First-principles data

compound  symmetry  functional  theoretical E<sub>gap</sub> [eV]
Ag2Co2TeO6  C2/m  DFT-HSE06  2.10